crystal; space group; theory; remark; incompressibility [GPa]; experimental value
Ge2AlTaO6; R-3m; HSE06; -; 149; -
HgMg₄Se₄Te; Imm2; PBEsol; -; 45; -
Sr₂Mg₂Pd₂SnGe₃; C2; PET-OMat-S (machine-learned potential); -; 58; -
AgInTe₂; P4̄m2; r2SCAN; -; 42; AgInTe2 (chalcopyrite, I-42d): bulk modulus 29.6 GPa
In3AlSbAs3; Pmm2; PBEsol; -; 54; -
YCu2GeSi; I4mm; PBEsol; -; 121; -
MoPbO₂; C2/m; rVV10; -; 91; -
HfAl₅; Cmmm; PET-OMat-S (machine-learned potential); doubtful: the cell is unstable against strain in DFT; 95; -
BeAg2SnTeSe3; P1; MACE-MPA-0 (machine-learned potential); -; 45; -
Sc₂AlInO₆; P2₁/c; SevenNet-0+D3(BJ) (machine-learned potential); -; 176; -
LaNiAs; I41md; PBEsol; -; 108; -
FrCuS; Cmcm; PBEsol; -; 18; -
ScRh2PtB; P4/mmm; PET-OMat-S (machine-learned potential); -; 195; -
In3GaAsSb3; R3m; PET-MAD-S 1.6 (machine-learned potential); -; 46; -
NbSi₂C₃; Imm2; HSE06; -; 216; -
Si2Se3S; C2; r2SCAN; -; 26; -